Computed values

Cu replacing Hf (Cu_Hf) in orthorhombic ordered Hf0.5Zr0.5O2 [Cmmm, No. 65] was studied in HSE06 hybrid DFT, where its free-to-bound emission linewidth at room temperature (hole capture in charge state -3) equals 0.69 eV. Ho replacing Sr (Ho_Sr) in rhombohedral ordered Ba1.5Sr0.5ZnWO6 [R3m, No. 160] was studied in r²SCAN with HSE06 band edges (remark: further charges may be stable), where its free-to-bound emission linewidth at room temperature (hole capture in charge state 0) equals 0.63 eV. Within r²SCAN+rVV10 with HSE06 band edges, C on As's site in K2LiInAs2 [Cmce] (site 8e at 0.25 0.4 0.25) is found to have a full width at half maximum of the emission band at room temperature for electron capture at charge 0 of 0.30 eV. Al replacing Si (Al_Si) in hexagonal SrHfSi3O9 [P-6c2, No. 188] was studied in r²SCAN with HSE06 band edges (remark: further charges may be stable), where its full width at half maximum of the emission band at room temperature for electron capture at charge 0 equals 0.80 eV. Si replacing Hf (Si_Hf) in m-hafnia was studied in r²SCAN with HSE06 band edges, where its free-to-bound emission linewidth at room temperature (hole capture in charge state -1) equals 0.83 eV. Within r²SCAN+rVV10 with HSE06 band edges, P replacing Si (P_Si) in tetragonal SiSe2 (silicon diselenide) [I-42d, No. 122] (remark: further charges may be stable) is found to have a free-to-bound emission linewidth at room temperature (hole capture in charge state 0) of 0.47 eV. Within r²SCAN with HSE06 band edges, Ti replacing Ta (Ti_Ta) in alumotantite (aluminium tantalate) (remark: further charges may be stable) is found to have a full width at half maximum of the emission band at room temperature for electron capture at charge 0 of 0.73 eV. Mo replacing As (Mo_As) in trigonal AlAsO4 (aluminium arsenate) [P3121, No. 152] was studied in r²SCAN with HSE06 band edges, where its free-to-bound emission linewidth at room temperature (hole capture in charge state 0) equals 0.85 eV. Te replacing Sb (Te_Sb) in orthorhombic BaSbO(BO3) [Pnma, No. 62] was studied in r²SCAN with HSE06 band edges, where its full width at half maximum of the emission band at room temperature for electron capture at charge 0 equals 0.71 eV. A Li vacancy defect (Vac_Li) in monoclinic LiAuF4 (lithium tetrafluoroaurate) [C2/c, No. 15] was studied in r²SCAN with HSE06 band edges (remark: further charges may be stable), where its full width at half maximum of the emission band at room temperature for electron capture at charge 0 equals 0.57 eV. Fe on Mg's site in Mg2HgZnSe4 [I-42m] was studied in r²SCAN+rVV10 with HSE06 band edges, where its full width at half maximum of the emission band at room temperature for electron capture at charge +1 equals 0.28 eV. Interstitial Li in BaCO3 [Pmmn] was studied in r²SCAN with HSE06 band edges (remark: further charges may be stable), where its free-to-bound emission linewidth at room temperature (hole capture in charge state 0) equals 1.10 eV. An Al-on-Cu antisite defect (Al_Cu) in tetragonal Cu2AlBS4 [I-4, No. 82] (2a site at (0, 0, 0)) was studied in r²SCAN with HSE06 band edges (remark: further charges may be stable), where its free-to-bound emission linewidth at room temperature (hole capture in charge state 0) equals 0.44 eV. Within r²SCAN+rVV10 with HSE06 band edges, F on S's site in KCuS [Pnma] is found to have a free-to-bound emission linewidth at room temperature (hole capture in charge state 0) of 0.51 eV. Within r²SCAN+rVV10 with HSE06 band edges, Cu on Ti's site in CuTiPSe5 [P-1] (site 2i at 0.23 0.5 0.5) (remark: further charges may be stable) is found to have a free-to-bound emission linewidth at room temperature (hole capture in charge state -2) of 0.21 eV. Within r²SCAN with HSE06 band edges, P replacing As (P_As) in orthorhombic FeAs2 (iron diarsenide) [Pnnm, No. 58] is found to have a full width at half maximum of the emission band at room temperature for electron capture at charge +1 of 0.24 eV.